1. RhTaGe (Pnma), dilute limit of Sr doping: r2SCAN (remark: it replaces Ta; with a chemical potential of -0.65 eV for the replaced atom) solution energy E_sol (elemental solute reference) 1.34 eV
2. Ca (Im-3m), dilute Si solute: r2SCAN (remark: it replaces Ca) solution energy E_sol (elemental solute reference) -0.04 eV, solution enthalpy at the solid solubility limit 1.59 eV, volume change of the host lattice -52.4 Å³ per solute atom
3. C40 VSi2 (P6422), dilute B solute on Si's site: r2SCAN (remark: with a chemical potential of -0.29 eV for the replaced atom) solution energy E_sol (elemental solute reference) 1.01 eV
4. Pd21Mn11 (P4/mmm), dilute limit of Cu doping: r2SCAN (remark: it replaces Pd; with a chemical potential of -0.24 eV for the replaced atom) solution energy E_sol (elemental solute reference) -0.35 eV
5. η-Cu3Ti3O, dilute limit of Si doping: r2SCAN (remark: it replaces Cu; with a chemical potential of -0.02 eV for the replaced atom) solution energy E_sol (elemental solute reference) -1.50 eV
6. TiSi2-type TiGe2, dilute limit of Ga doping: r2SCAN (remark: it replaces Ge; with a chemical potential of 0.0 eV for the replaced atom) solution energy E_sol (elemental solute reference) -0.03 eV
7. AlTi2N (P6_3/mmc), dilute limit of Ge doping: r2SCAN (remark: it replaces Al; with a chemical potential of -0.78 eV for the replaced atom) solution energy E_sol (elemental solute reference) -0.93 eV
8. B2 CoFe (Pm-3m), dilute limit of La doping: r2SCAN (remark: it replaces Fe; with a chemical potential of -0.43 eV for the replaced atom) solution energy E_sol (elemental solute reference) 4.06 eV
9. MoTi5N6 (C2/m), dilute limit of Ta doping: r2SCAN (remark: it replaces Mo; with a chemical potential of 0.0 eV for the replaced atom) solution energy E_sol (elemental solute reference) -1.61 eV
10. Sn6Mn6Hf (P6/mmm), dilute limit of Cu doping: r2SCAN (remark: it replaces Mn; with a chemical potential of -0.1 eV for the replaced atom) solution energy E_sol (elemental solute reference) 0.25 eV
11. MoN (P6_3/mmc), dilute limit of Rh doping: r2SCAN (remark: it replaces Mo; with a chemical potential of 0.0 eV for the replaced atom) solution energy E_sol (elemental solute reference) 1.87 eV
12. Cu (Fm-3m), dilute limit of Y doping: r2SCAN (remark: it replaces Cu) solution energy E_sol (elemental solute reference) 1.05 eV, solution enthalpy at the solid solubility limit 2.21 eV, volume change of the host lattice 16.4 Å³ per solute atom, E_bind of the solute with its most strongly bound neighboring vacancy 0.97 eV
13. Al3Ni2Y (P6/mmm), dilute limit of Cu doping: r2SCAN (remark: it replaces Ni; with a chemical potential of -0.97 eV for the replaced atom) solution energy E_sol (elemental solute reference) -0.31 eV
14. Mo2RuB2 (Pnnm), dilute Cu solute: r2SCAN (remark: it replaces Ru; with a chemical potential of 0.0 eV for the replaced atom) solution energy E_sol (elemental solute reference) 0.66 eV
15. In3Ir2NiY3 (P-62m), dilute limit of Ca doping: r2SCAN (remark: it replaces Y; with a chemical potential of -1.4 eV for the replaced atom) solution energy E_sol (elemental solute reference) -0.46 eV
16. CuZr2 (I4/mmm), dilute limit of Ge doping: r2SCAN (remark: it replaces Cu; with a chemical potential of -0.38 eV for the replaced atom) solution energy E_sol (elemental solute reference) -1.35 eV